Bi2BaS4 (Pnma) | HSE | E_f -0.96 eV per atom